double perovskite Ca2LuNbO6, electron carriers
functional: r²SCAN + spin-orbit coupling
max. power factor/τ (T = 300 K): 21 ×10¹⁰ W/(m K² s)
max. power factor/τ (T = 600 K): 44 ×10¹⁰ W/(m K² s)
max. power factor/τ (T = 900 K): 55 ×10¹⁰ W/(m K² s)

cubic KAlO2 (potassium aluminum oxide) (#227)
functional: DFT-r2SCAN
remark: has imaginary modes
wavenumber of the most imaginary phonon mode: -178 cm-1
maximum phonon frequency: 1027 cm-1
highest LO phonon frequency at Γ: 1027 cm-1

tetragonal Ti5Se4 (titanium selenide) (#87), Se 3d XPS peak, reference: 2H-NbSe2, in space group 194
functional: DFT-r2SCAN
binding energy with respect to EF: 54.72 eV
binding energy shift ΔEB: 1.62 eV
initial-state shift: 1.36 eV
relaxation contribution to the binding energy shift: 0.26 eV

monoclinic MoSeCl3 (#15)
functional: r²SCAN+U+rVV10
mean on-site interatomic force constant (IFC) for Mo: 267 N/m
mean on-site interatomic force constant (IFC) for Se: 160 N/m
mean on-site interatomic force constant (IFC) for Cl: 94 N/m

monoclinic Mn2VSe4 (manganese vanadium selenide) (#12)
functional: DFT-r2SCAN
1D u_rms(Mn) at 298 K: 0.102 angstrom
1D u_rms(V) at 298 K: 0.096 angstrom
1D u_rms(Se) at 298 K: 0.096 angstrom

Mn5Si3-type Zr5Si3 (P63/mcm)
functional: DFT-r2SCAN
phonon energy at which the cumulative resistivity at 77 K reaches 50% of its total: 17 meV

trigonal ScAlWO6 (scandium aluminum tungsten oxide) (#163), hole carriers
functional: r²SCAN + spin-orbit coupling
absolute Seebeck coefficient S(T = 300 K) at doping level N = 1e+18 cm⁻³: 739 μV/K
absolute Seebeck coefficient S(T = 300 K) at doping level N = 1e+19 cm⁻³: 541 μV/K
absolute Seebeck coefficient S(T = 300 K) at doping level N = 1e+20 cm⁻³: 343 μV/K
absolute Seebeck coefficient S(T = 300 K) at doping level N = 1e+21 cm⁻³: 156 μV/K

orthorhombic BiInS3 (bismuth indium sulfide) (#62), hole carriers
functional: HSE06 + spin-orbit coupling
absolute Seebeck coefficient S(T = 300 K) at doping level N = 1e+18 cm⁻³: 619 μV/K
absolute Seebeck coefficient S(T = 300 K) at doping level N = 1e+19 cm⁻³: 422 μV/K
absolute Seebeck coefficient S(T = 300 K) at doping level N = 1e+20 cm⁻³: 238 μV/K
absolute Seebeck coefficient S(T = 300 K) at doping level N = 1e+21 cm⁻³: 108 μV/K

tetragonal BeCdSn2As4 (beryllium cadmium tin arsenide) (#121), at T = 600 K
functional: r²SCAN+rVV10
cubic anharmonic force as a percentage of the harmonic force at classical thermal displacements: 25
four-phonon percentage of the total scattering rate of heat-carrying phonons: 21
coherences' conductivity κC as a percentage of total lattice thermal conductivity: 2

LiEuPS4 (I41/acd)
functional: DFT-r2SCAN
Li phonon band center: 332 cm-1
Eu phonon band center: 74 cm-1
P phonon band center: 413 cm-1
S phonon band center: 235 cm-1

monoclinic Ba2CaGa2P4 (barium calcium gallium phosphide) (#12)
functional: r²SCAN+rVV10
gravimetric heat capacity at constant volume (298 K): 0.360 J/(g K)

orthorhombic AgNbS3 (silver niobium sulfide) (#63)
functional: HSE06 + spin-orbit coupling
thermoelectric power of the undoped crystal at 300 K: 76 μV/K
thermoelectric power of the undoped crystal at 600 K: 54 μV/K
thermoelectric power of the undoped crystal at 900 K: 49 μV/K

SnVO4 (Cmmm)
functional: r²SCAN+U and HSE06
high-frequency relative permittivity: 5.30
lattice contribution to the static dielectric constant: 35.2
refr. index: 2.30
birefringence: 0.290
normal-incidence reflectance below the band gap: 0.156
electronic contribution to the polarizability: 9.23 Å³ per formula unit

monoclinic ZnMnCr2F8 (zinc manganese chromium fluoride) (#12), at T = 300 K
functional: r²SCAN+U
phonon frequency below which 50% of the heat is carried for a grain size of 100 nm: 81 cm-1
phonon frequency below which 90% of the heat is carried for a grain size of 100 nm: 244 cm-1

jokokuite (MnSO4·5H2O)
functional: r²SCAN+U+rVV10 and HSE06
total (electronic + ionic) dielectric constant: 6.2

orthorhombic HgCdS2 (mercury cadmium sulfide) (#31), at T = 300 K
functional: r²SCAN+rVV10
ω at 50% κph accumulation: 51 cm-1
ω at 90% κph accumulation: 114 cm-1